compound & space group & functional & atomic volume [Å³/atom] \\
\hline
AgNTe$_2$ & Cmmm & r2SCAN+rVV10 & 30 \\